Bi₂SeS₂ (space group R3̄m); r2SCAN+rVV10; D_calc: 6.86 g/cm³; energy relative to the most stable decomposition products: 42 meV atom⁻¹; E_coh: 3.20 eV per atom
TlHg₂K (space group P6₃/mmc); DFT (r2SCAN); D_calc: 8.62 g/cm³; energy relative to the most stable decomposition products: 29 meV atom⁻¹; E_coh: 1.16 eV per atom; DOS at EF: 0.40 per eV per atom
NiCaSb (space group P4/nmm); r2SCAN+rVV10; D_calc: 5.66 g/cm³; energy relative to the most stable decomposition products: 46 meV atom⁻¹; E_coh: 4.01 eV per atom; DOS at EF: 0.83 per eV per atom
TaTlO₃ (space group Fd3̄m); DFT (r2SCAN); D_calc: 9.50 g/cm³; E_coh: 6.19 eV per atom